crystal	space group	theory	plasma frequency [eV]	rms Fermi velocity [×10⁵ m/s]	resistivity times mean free path [×10⁻¹⁶ Ω m²]	lowest plasma frequency [eV]	highest plasma frequency [eV]	resistivity times mean free path along best axis [×10⁻¹⁶ Ω m²]
La₈Mg₂Al	No. 12	DFT (r2SCAN)	2.34	2.58	25.0	2.02	2.49	22.2